Computed values

We ran ωB97M-V/SMD//B3LYP-D4 with no outer waters on the aqueous conversion of [VO(C6H5O2)(OH)2] (tetrahedral, singlet, ligand bound by 1 phenolic O, protonated at phenolic O) to [VO(C6H4O2)(OH)(H2O)2] (octahedral, singlet, ligand bound by 2 phenolic O) (balanced by liquid water; ligand, in any protonation state: catecholate) (remark: not checked against measurements) and found that its standard Gibbs energy change at 25 °C is 25.6 kJ/mol.
We ran rev-vdW-DF2 on Ru(cyclo[CCHCHCHCH]) adsorbed on Ru(0001) precovered with 3.9 CN per nm² (1.02 nm² of surface per periodic cell) (remark: this method missed its lab check on clean surfaces; it binds differently on the clean surface) and found that its change in adsorption energy from the clean surface (positive if weaker) is -0.15 eV.
We ran PBEsol (partly with r2SCAN force constants) + T-matrix and Boltzmann transport on Y on Ge's site in rutile GeO2 (P42/mnm) (charge -1, no free-carrier scattering, 1e20 defects/cm³, 300 K, relaxation-time approximation) (remark: the same calculation in r2SCAN missed its lab check on dopants that give free carriers; the defect's scattering is probably a little low; rough, as an atom is too loosely held to be harmonic) and found that its phonon frequency (below which 50% of the heat is carried) is 3.6 THz and its phonon mean free path (below which 50% of the heat is carried) is 60 nm.
We ran PBEsol (partly with r2SCAN force constants) + T-matrix and Boltzmann transport on a substitutional silicon impurity at the gallium site (SiGa) in α-gallium(III) oxide (R-3c) (defect charge +1, conc. 1E20 cm-3, temp. 300 K, relaxation-time approx., w/o free-carrier scattering) (remark: the same calculation in r2SCAN missed its lab check on dopants that give free carriers; the defect's scattering is probably a little low) and found that its phonon frequency (below which 50% of the heat is carried) is 2.4 THz and its phonon mean free path (below which 50% of the heat is carried) is 65 nm.
When the reaction O-Hf(NEt2)3* → O-HfH(NEt2)2* + EtN=CHMe (β-hydride elimination; following O-H* + Hf(NEt2)4 → O-Hf(NEt2)3* + HNEt2; the grafted Hf is bonded to one O and one OH of the surface) on α-cristobalite SiO2(101) with 4.9 single Si-OH groups per nm² (cell cross-section 1.63 nm² parallel to the surface) is calculated with ωB97M-V//r2SCAN+rVV10 (remark: not checked against measurements; other bonds change too), the reaction energy (to the adsorbed products, before desorption) is 1.69 eV.
We ran DD-PBE0 on an O vacancy in amorphous In-Ga-Zn oxide (In:Ga:Zn = 1:3:6) (154-atom sample no. 6) (remark: a learned potential made the glass; not checked against measurements; corrected for the glass's own relaxation) and found that its long-range migration barrier from the deepest site (charge +2) is 1.33 eV.
When an O vacancy occupied by a single H atom in amorphous In-Ga-Zn-O (In:Ga:Zn = 2:1:3) (total charge +1, r(H–Zn) = 1.77 Å, r(H–In) = 1.95 and 2.29 Å, r_min(H···O) = 2.77 Å) is calculated with r²SCAN (remark: a learned potential made the glass; this method's wavenumbers just missed their lab check), the highest harmonic wavenumber of H is 1216 cm-1 and the Bader charge of H is -0.48 e.
When the initial uptake of (cyclopentadienyl)trimethoxohafnium after the inhibitor bis(dimethylamino)dimethylsilane (100 Pa; a full layer wherever it stays) on clean W(110) vs. a-Si3N4 bearing 4.3 NH2/nm² and 4.3 NH/nm² (precursor partial pressure 10 Pa) is calculated with transition-state theory on r2SCAN+rVV10 (no better than guessing on published processes) (remark: this method missed its lab check on sticking probabilities; first steps on ideal surfaces, not a film's selectivity; one patch of a glass that a learned potential made; the slab has a lower form; this approach missed its lab check on selectivity; uptake on W(110) is rough), the log10 of the uptake rate on W(110) over that on Si3N4 (150 °C) is -14.6, the log10 of the uptake rate on W(110) over that on Si3N4 (250 °C) is -12.8 and the log10 of the uptake rate on W(110) over that on Si3N4 (350 °C) is -11.2.
When gaseous TiCl4(NH2Me) is calculated with PBE0-D3(BJ), the shortest Ti-Cl distance (centre to ligand) is 2.201 Å, the longest Ti-Cl distance (centre to ligand) is 2.215 Å, the Ti-N distance (centre to ligand) is 2.279 Å, the intrinsic atomic orbital charge on the central Ti is 1.22 e and the Bader charge on the central Ti is 2.11 e.
We ran r²SCAN on an O vacancy (charge +1; the missing O was bonded to 2 In and 1 Ga; nearest metals In at 1.7 Å, Ga at 1.9 Å, In at 2.3 Å, Ga at 3.7 Å and Ga at 3.7 Å) in InGaZnO4 (amorphous) (remark: not checked against measurements; a learned potential made the glass; this form is never the stable one in HSE06) and found that its standard deviation of the whole ESR pattern from In, Ga and H hyperfine splittings is 108.4 mT, its standard deviation of the whole ESR pattern from In, Ga and H hyperfine splittings (without the nucleus that adds most) is 34.0 mT and its participation ratio of the spin (as a share of a cell of about 170 atoms) is 0.066.
When CHCHNH2(ads) on NiAl(110) with Al/Ni termination is calculated with rev-vdW-DF2, the N-H bond length within the adsorbate is 1.03 Å.
When oxygen vacancy with 2 incorporated fluorine atoms near the interface of amorphous HfO2 on amorphous InGaZnO4 (depth in a-InGaZnO4 = 0.8 Å, relative to interface 1) is calculated with r²SCAN (remark: one site in one model; a nearby site is lower; a lower state of another sort isn't counted; includes a wider rearrangement of the stack; a lower structure may be missing; not checked against measurements), the binding energy (positive if bound) relative to 2 separate atoms of interstitial F 5.0 Å into the amorphous InGaZnO4 (Fermi level at the VBM of amorphous InGaZnO4) is 1.87 eV, the binding energy (positive if bound) relative to 2 separate atoms of interstitial F 5.0 Å into the amorphous InGaZnO4 (Fermi level at mid-gap of amorphous InGaZnO4) is 1.87 eV and the binding energy (positive if bound) relative to 2 separate atoms of interstitial F 5.0 Å into the amorphous InGaZnO4 (Fermi level at the CBM of amorphous InGaZnO4) is 1.87 eV.
We ran ωB97M-V//r2SCAN+rVV10 on the reaction N-AlMe(OiPr)* + H → N-Al(OiPr)(CH2)* + H2 (hydrogen abstraction by a radical; following N-H* + AlMe2(OiPr) → N-AlMe(OiPr)* + CH4; the grafted Al is bonded to one N and one NH2 of the surface) on AlN (10-10) surface, NH2:Al = 1:1 and H:N = 1:1 in the top layer, NH2 on Al and H on N (cell cross-section 0.93 nm² parallel to the surface) (remark: not checked against measurements) and found that its activation barrier (from the adsorbed state) is 0.38 eV, its transition-state energy (relative to the separated reactants) is 0.34 eV and its reverse barrier (from the adsorbed products) is 0.55 eV.
We ran CCSD(T) with measured sublimation enthalpies and rev-vdW-DF2's formation energy of the solid on the reaction Nb(N(CH3)2)5(g) + 15/2 SiH2I2(g) → NbSi2(s) + 2 SiI4(g) + 7/2 SiI2(g) + 5 HCN(g) + 10 H2(g) + 5 CH4(g) and found that its reaction enthalpy at 298 K is 7.11 eV.
When L12 MgAg3 is calculated with r²SCAN (remark: not checked against measurements), the share of the projected density of states at the Fermi level (Mg s orbitals) is 10 %, the share of the projected density of states at the Fermi level (Mg p orbitals) is 11 %, the share of the projected density of states at the Fermi level (Ag s orbitals) is 38 %, the share of the projected density of states at the Fermi level (Ag p orbitals) is 28 % and the share of the projected density of states at the Fermi level (Ag d orbitals) is 12 %.
When an ordered monolayer of the carboxylic acid C9H18O2 (R-COOH → RCOO* + H*, R = octyl, H* on a surface anion) on adsorbate-free monoclinic ZrO2(-111) surface (coverage 2.25 molecules nm⁻², 1 per surface cell) is calculated with rev-vdW-DF2 (remark: this kind of calculation missed its lab check; such tilts were far too large), the tilt of the tails from the surface normal is 80 degrees.
When a substitutional fluorine impurity at the oxygen site (FO) in cubic indium(III) oxide (charge +1, C1 symmetry, atom: the defect's F, with 4 In and 2 O as neighbours) is calculated with r²SCAN, the on-site force constant (stiffest axis, with all other atoms held) is 9.48 eV/Å², the on-site force constant (middle axis, with all other atoms held) is 4.62 eV/Å² and the on-site force constant (softest axis, with all other atoms held) is 3.72 eV/Å².
When an In atom (bonded to 4 O and 1 H; to 5 O without the defect; 1.91 Å from the defect) at an O vacancy holding one H (charge +1; as H on metal; the missing O was bonded to 1 In and 3 Zn; nearest metals In at 2.0 Å, Zn at 2.1 Å, Zn at 2.2 Å, Zn at 2.7 Å and Zn at 3.2 Å) in amorphous oxide with a metal composition of In:Ga:Zn = 3:1:1 is calculated with HSE06 on r2SCAN geometries (remark: such values missed their lab check, which had only other elements; a learned potential made the glass), the quadrupole coupling C_Q of ¹¹⁵In is 88 MHz.
When the reaction Zr* + 4 F* + 2 Hacac(g) → Zr vacancy + ZrF2(acac)2(g) + 2 HF(g) at a top Zr atom (originally bonded to 6 F) on beta-ZrF4 (100) (simulation cell with a 1.54 nm² cross-section parallel to the surface) is calculated with RPBE//r2SCAN+rVV10 (remark: r2SCAN+rVV10 missed its lab check on which materials etch), the overall reaction energy per atom removed is 0.96 eV.
When the reaction Ta((CH3)3CN)(NH2)* → Ta((CH3)3CN)(NH)* + H* on N-terminated ε-TaN(10-11) is calculated with rev-vdW-DF2 (remark: the barrier may be too low, as DFT didn't follow the whole path), the N-H distance in the transition state (breaking bond) is 1.41 Å, the magnitude of the transition state's imaginary frequency (rigid slab) is 1192 cm-1, the net Bader charge on the adsorbate in the transition state is 0.12 e and the zero-point correction to the forward barrier is -0.14 eV.
We ran TASK on S-phase Al2CuMg (remark: not checked against measurements) and found that its product ρλ of resistivity and mean free path (constant mean free path, along a) is 11.8 ×10⁻¹⁶ Ω m², its product ρλ of resistivity and mean free path (constant mean free path, along b) is 16.0 ×10⁻¹⁶ Ω m², its product ρλ of resistivity and mean free path (constant mean free path, along c) is 10.2 ×10⁻¹⁶ Ω m² and its product ρλ of resistivity and mean free path (constant mean free path, averaged over directions) is 12.2 ×10⁻¹⁶ Ω m².
When the gas-phase silylation Ir(Me-amd)(CO)2 + SiH4 → Ir(SiH3)(CO)2 + HMe-amd (HMe-amd: N,N'-dimethylacetamidine, Me-amd: N,N'-dimethylacetamidinate) is calculated with PW6B95-D3(BJ)//ωB97X-D3(BJ) (remark: not checked against measurements), the reaction enthalpy at 298 K is 107.1 kJ/mol.
When brookite TiO2 with 4 La for Ti and 2 O vacancies in 8 formula units (lowest-energy configuration found, zero stress) is calculated with r2SCAN+rVV10 (remark: this method missed its lab check; the rutile cell is probably only metastable; the rutile cell is partly reconstructed; the brookite cell is probably only metastable; the brookite cell is partly reconstructed; these methods wrongly put other TiO2 phases below rutile; the brookite cell's phonons weren't tested), the energy relative to the rutile phase is -47.5 meV per formula unit.
We ran ωB97X-D3(BJ) on gaseous Ru(CO)3(N2)⁻ (doublet, anion of: tricarbonyl(dinitrogen)ruthenium) and found that its largest C-Ru-N angle is 149 degrees.